Computed values

Within DD-r2SCANH with spin-orbit coupling, cerium(IV) orthosilicate (#141) is found to have a bandgap difference (lowest direct − fundamental, DD-r2SCANH) of 0.06 eV. Within DD-r2SCANH with spin-orbit coupling, Hg<sub>2</sub>MoO<sub>3</sub>(SeO<sub>3</sub>) (#57) is found to have a bandgap difference (lowest direct − fundamental, DD-r2SCANH) of 0.06 eV. tetragonal perovskite lead(II) titanate was studied in DD-r2SCANH with spin-orbit coupling, where its bandgap difference (lowest direct − fundamental, DD-r2SCANH) equals 0.78 eV. AgHg<sub>2</sub>GaS<sub>4</sub> (#121) was studied in DD-r2SCANH with spin-orbit coupling, where its bandgap difference (lowest direct − fundamental, DD-r2SCANH) equals 0.01 eV. Within DD-r2SCANH with spin-orbit coupling, rock-salt SrO (Fm-3m) is found to have a bandgap difference (lowest direct − fundamental, DD-r2SCANH) of 0.08 eV. Within DD-r2SCANH with spin-orbit coupling, defect chalcopyrite CdAl2Se4 (I-4) is found to have a bandgap difference (lowest direct − fundamental, DD-r2SCANH) of 0.00 eV. La2Pd2O7 (Fd-3m) was studied in DD-r2SCANH with spin-orbit coupling, where its bandgap difference (lowest direct − fundamental, DD-r2SCANH) equals 0.43 eV. Within DD-r2SCANH with spin-orbit coupling, PdP<sub>4</sub>F<sub>12</sub> (#217) is found to have a bandgap difference (lowest direct − fundamental, DD-r2SCANH) of 0.00 eV. Within DD-r2SCANH with spin-orbit coupling, niobium dioxide fluoride (#9) is found to have a bandgap difference (lowest direct − fundamental, DD-r2SCANH) of 0.00 eV. SrSiTeO<sub>6</sub> (#149) was studied in DD-r2SCANH with spin-orbit coupling, where its bandgap difference (lowest direct − fundamental, DD-r2SCANH) equals 0.16 eV. Mg<sub>4</sub>ZnSe<sub>5</sub> (#160) was studied in DD-r2SCANH with spin-orbit coupling, where its bandgap difference (lowest direct − fundamental, DD-r2SCANH) equals 0.00 eV. Rb2GeSe3 (C2/m) was studied in DD-r2SCANH with spin-orbit coupling, where its bandgap difference (lowest direct − fundamental, DD-r2SCANH) equals 0.09 eV. Ag<sub>2</sub>CdGeSe<sub>4</sub> (#82) was studied in DD-r2SCANH with spin-orbit coupling, where its bandgap difference (lowest direct − fundamental, DD-r2SCANH) equals 0.00 eV. Within DD-r2SCANH with spin-orbit coupling, Sr2SF2 (P-3m1) is found to have a bandgap difference (lowest direct − fundamental, DD-r2SCANH) of 0.02 eV. Within DD-r2SCANH with spin-orbit coupling, tristrontium tungstate (#9) is found to have a bandgap difference (lowest direct − fundamental, DD-r2SCANH) of 0.03 eV. spinel zinc indate was studied in DD-r2SCANH with spin-orbit coupling, where its bandgap difference (lowest direct − fundamental, DD-r2SCANH) equals 0.02 eV.